Calculated properties

Calculations on PtPdSe$_{4}$ (space group C2/m) (under biaxial strain of -0.75% in the (100) plane) with r2SCAN+D3(BJ)-ATM yield a DOS near E$_{F}$ (about ±0.2 eV) of 0.293 states/eV per atom, a total energy per atom referenced to zero strain of 1.115 meV atom⁻¹ and a mean biaxial stress (tension positive) of -1.224 GPa.

Calculations on Li$_{2}$AgBiBr$_{6}$ (space group R3) (under biaxial strain of +2% in the (0001) plane) with LDA yield a total energy per atom referenced to zero strain of 2.649 meV atom⁻¹ and a mean biaxial stress (tension positive) of 0.834 GPa.

Calculations on Nb8Ag (space group I4/mmm) with r2SCAN (remark: without LO-TO splitting) yield a highest Γ-point phonon frequency of 226 cm-1.

With LDA, we obtain for TaNbWSi6 (space group Fmm2) an atomic volume of 13.8 Å3/atom.

With rev-vdW-DF2, we obtain for Ta3In (space group P4/mmm) (+2.4% biaxial strain in the (100) plane, other dimensions held) a DOS near E$_{F}$ (about ±0.2 eV) of 0.571 states/eV per atom, a mean carrier speed at the Fermi energy of 3.551 10⁵ m/s, a total energy per atom referenced to zero strain of 21.68 meV atom⁻¹ and a mean biaxial stress (tension positive) of 7.231 GPa.

Calculations on TiGe (space group P4/mmm) with rev-vdW-DF2 yield a DOS near E$_{F}$ (about ±0.2 eV) of 0.575 states/eV per atom and a mean carrier speed at the Fermi energy of 3.935 10⁵ m/s.

With PBEsol+DMFT, we obtain for ZrMo$_{2}$Te$_{6}$ (space group P$\bar{3}$1m) a maximum long-time d-shell magnetic moment in the paramagnetic phase of 0.531 μB, a max. d-shell μ$_{inst}$ of 1.964 μB and a quasiparticle mass enhancement of 1.320.

Calculations on TiTaCu2 (space group P-6m2) with r2SCAN yield an E$_{form}$ of 0.23 eV atom⁻¹.